Calculated properties

formula & space group & system & method & remark & result \\
\hline
alpha-Al2O3 & R-3c & Zr on Al's site next to interstitial H, charge -2, spin 1, about C3 symmetry, nucleus: Al with 6 O at 1.81 to 1.99 Å, 3.64 Å from the atom with the most spin, mean of 3 alike & PBEsol on HSE06 geometries & not a gapped ground state in this method; the isotropic part lacks core polarization & ²⁷Al isotropic hyperfine coupling constant 14.6 MHz; ²⁷Al anisotropic hyperfine constant b (A∥ = a + 2b) 0.51 MHz \\
wurtzite GaN & P63mc & Mn on Ga's site next to Sc on Ga's site, charge +2, spin 1, about Cs symmetry, nucleus: Ga with 4 N at 1.92 to 2.06 Å, 3.27 Å from the atom with the most spin, mean of 2 alike & HSE06 & the isotropic part lacks core polarization & gallium-69 contact hyperfine constant 26.9 MHz; b(⁶⁹Ga) (axial hf term, A∥ = a + 2b) 1.48 MHz \\
diamond cubic silicon & - & substitutional In complexed with a Ni interstitial defect (In$_{\mathrm{Si}}$–Ni$_{\mathrm{i}}$), total magnetic moment 1 μB for q = 0 and 0 μB for q = -1, metastable configuration at q = -1 & r2SCAN & such barriers missed their lab check, and real ones can be far lower & classical barrier for electron capture at charge state 0 (configuration-coordinate diagram) 0.26 eV; electron capture barrier from Marcus theory (initial charge state 0) 0.13 eV; Marcus barrier for hole capture in charge state -1 0.59 eV \\
gaseous HI & - & name: hydrogen iodide & binary-encounter-Bethe (BEB) theory on G0W0 levels//ωB97X-D3(BJ) & not checked against measurements & Maxwell-averaged electron ionisation rate coefficient ⟨σv⟩ at T$_e$ = 2 eV 2.6e-16 m³/s; Maxwell-averaged electron ionisation rate coefficient ⟨σv⟩ at T$_e$ = 3 eV 2e-15 m³/s; Maxwell-averaged electron ionisation rate coefficient ⟨σv⟩ at T$_e$ = 5 eV 1.2e-14 m³/s; Maxwell-averaged electron ionisation rate coefficient ⟨σv⟩ at T$_e$ = 10 eV 5.2e-14 m³/s \\
amorphous In-Zn oxide (In:Zn = 1:2) & - & O atom (bonded to 2 In and 2 Zn; 2.54 Å from the defect) at an O vacancy (charge +2; the missing O was bonded to 2 In and 2 Zn; nearest metals Zn at 1.9 Å, In at 1.9 Å, Zn at 2.0 Å, In at 2.5 Å and Zn at 3.0 Å) & r2SCAN & such values missed their lab check; a learned potential made the glass; the sign means little, as η is near 1 & ¹⁷O NMR quadrupolar coupling parameter C_Q 2.08 MHz; quadrupolar asymmetry parameter η$_Q$ 0.97 \\
inward diffusion of H at the ferromagnetic Co(0001) surface & - & the most weakly bound atom of an adsorbed layer of 14.7 H atoms/nm² (7 per cell), with the others left on the surface, from its most stable site on the surface to that up to 2.15 Å deep & RPBE on rescaled rev-vdW-DF2 geometries & not checked against measurements; the saddle leads to a state with another adatom moved & overall electronic energy barrier (w/o ZPVE) 0.71 eV \\
GaP (F-43m) with C on 1.56% of the Ga sites (3.9×10²⁰ cm⁻³) & - & periodic array of neutral dopants, at the undoped r2SCAN lattice & r2SCAN & not checked against measurements & average linear lattice strain if the cell were allowed to relax -0.271 %; doping-induced linear strain coefficient β (ε = βN) -7.04 Å3; calculated lattice-strain component of ΔE$_g$ upon doping -0.014 eV \\
VCl$_4$ + H$_2$O$_2$ → V(OOH)Cl$_3$ + HCl (gas-phase protonolysis) & - & - & PBE0-D3(BJ)//ωB97X-D3(BJ) & the same calculation in ωB97M-V missed its lab check on activation energies & activation enthalpy ΔH‡ at 298 K for the doublet pathway from isolated reactants 15.3 kJ/mol \\
ordered AlSb$_{0.75}$As$_{0.25}$ & P-43m & Ba replacing Al (BaAl), alloy with ordered site occupancies & r2SCAN+rVV10 with HSE06 band edges & this method missed its lab check on levels & zero-phonon transition energy for electron capture by the q = 0 defect 0.76 eV; lattice relaxation energy for electron capture by the 0 charge state 0.17 eV; mean phonon energy ħω for electron capture at q = 0 20 meV; classical activation energy for non-radiative electron capture by a centre of charge 0 0.53 eV; emission FWHM at 300 K for electron capture in charge state 0 0.22 eV \\
earliest intermediate in the Br$_2$ oxidation, in water, of the Cd-Te linkage of the CdTe cluster model Cd(OH)(H$_2$O)$_2$-TeH & - & 3 further explicit waters, etchant at 1 mol/L, multistep oxidation; at this point: with the bond whole and no new group other than water on the metal & ωB97M-V/SMD//B3LYP-D4 & - & Cd–Te(leaving group) Wiberg bond index 0.34; IAO-derived charge of the cadmium center 1.48 e; net atomic charge of the leaving Te from IAO population analysis 0.31 e \\
Mo–N(CH$_3$)$_2$ bond scission step Mo((CH$_3$)$_3$CN)2(N(CH$_3$)$_2$)2* → Mo((CH$_3$)$_3$CN)2(N(CH$_3$)$_2$)* + N(CH$_3$)$_2$* on an Mo(110) surface carrying 11.4 Si atoms nm⁻² & - & A = 1.75 nm² & rev-vdW-DF2 & this method missed its lab check on clean surfaces' barriers; the surface itself rearranges & energy barrier for the surface reaction from the adsorbed initial state 0.73 eV; apparent activation barrier, referenced to the gas-phase reactant -1.86 eV; transition-state destabilisation relative to the clean surface, both energies referenced to the gas (positive = less stable) 2.11 eV \\
near-interface Al-O bond (regular, non-defective) in the Al$_2$SiO$_5$/GaN(0001) stack & - & 1.4 Å into the amorphous Al2SiO5 from interface 1, the Ga face, (0001), of GaN against Al2SiO5, total charge 0, reaction: Al-O + H2 → Al-H + H-O & RPBE & one path at one site in one model; the bonds that change differ from those named; not checked against measurements & initial-state energy relative to the isolated neutral site and gas-phase H$_2$ 1.06 eV; ΔE$_{TS}$ vs. neutral site + H$_2$(g) 3.55 eV; energy of the reaction-path end point relative to the neutral site and H$_2$ at infinite separation 3.05 eV \\